First-principles data

According to MACE-MPA-0 (machine-learned potential), Ag2CdSe4 in I41/a (at 6 GPa) has a volume per atom of 21.6 Å³/atom.

At the GGA-PBEsol level, CaAgInSe3 in Cm shows a calculated lowest direct bandgap of 0.384 eV.